Mg6CdZnO8 (C2/m, No. 12), +1.5% uniaxial strain along [100] | DFT-PBE | computed bandgap: 2.47 eV
zinc silicon nitride (R3m, No. 160), at 5 GPa | hybrid DFT (HSE06) | computed bandgap: 2.19 eV
tin selenide, two-dimensional (2D) nanosheet | HSE03 | computed bandgap: 1.05 eV
HgZnSSe (R3m, No. 160) | SCAN | computed bandgap: 0.00 eV